{"formula": "InAl2BP4", "sg": "No. 156", "case": "ε_[0001] = +1.5%, uniaxial", "xc": "PBEsol", "remark": "without LO-TO splitting", "maximum zone-center phonon frequency (no LO-TO splitting) [1/cm]": 662}
{"formula": "YInGa2N4", "sg": "I-4", "xc": "PBEsol+SOC", "computed VBM–CBM gap [eV]": 1.28}
{"formula": "Sr3BAsO3", "sg": "No. 194", "xc": "PBE", "G_H [GPa]": 36.50, "E_VRH [GPa]": 89.35, "c11 [GPa]": 126.3, "c12 [GPa]": 35.09, "c13 [GPa]": 26.40}
{"formula": "TaIrAl2", "sg": "No. 119", "case": "+2.4% uniaxial deformation along [110], cell otherwise fixed", "xc": "MACE-MPA-0 (machine-learned potential)", "strain energy [meV per atom]": 8.670, "axial stress under uniaxial loading (tensile positive) [GPa]": 7.222}
{"formula": "MnFePd3Ni3", "sg": "Pmmm", "case": "at 4.5 GPa", "xc": "BLYP", "average DOS within approximately ±0.2 eV of the Fermi level [states/eV per atom]": 0.677, "spin polarization around the Fermi energy [%]": -40.15, "largest on-site spin moment [μB]": 3.599}
{"formula": "WO3", "sg": "No. 63", "case": "ε_[100] = -1%, uniaxial", "xc": "r2SCAN", "lowest zone-centre optic mode frequency (negative when imaginary) [1/cm]": 49.74}
{"formula": "orthorhombic Sr2Si", "sg": "Pnma", "case": "+1.5% biaxial strain in the (010) plane, other dimensions held", "xc": "PBE+D3(BJ)", "computed VBM–CBM gap [eV]": 0.35}
{"formula": "wurtzite InSb", "case": "+3.6% uniaxial deformation along [11-20], cell otherwise fixed", "xc": "PBE", "avg. NN distance r_NN [Å]": 2.894, "shortest center-to-vertex distance in the In coordination polyhedron [Å]": 2.894, "maximum distance from In to its first-shell neighbors [Å]": 2.919}
{"formula": "SnSi7Ge8", "sg": "Cm", "case": "-2.4% biaxial strain in the (100) plane", "xc": "GFN1-xTB (tight binding)", "mean atomic volume [A^3/atom]": 22.9}
{"formula": "Mo2SeTe3", "sg": "No. 11", "xc": "rev-vdW-DF2", "average DOS within approximately ±0.4 eV of the Fermi level [states/eV per atom]": 0.365}
{"formula": "Ta6C2N", "sg": "No. 149", "case": "under biaxial strain of +0.75% in the (0001) plane", "xc": "PBE", "lattice strain perpendicular to the (0001) planes [%]": -0.582}
{"formula": "Sn2CSi", "sg": "No. 156", "xc": "PBE", "mean atomic volume [A^3/atom]": 21.9}